Simulation summary

Compound & Space group & System & Theory & d(Cd–Te) of the most stretched bond at tensile strain ε = 27.5% [Å] \\
\hline
CdTe & F$\bar{4}$3m & [210] tensile deformation with full transverse and shear relaxation & r2SCAN & 3.094 \\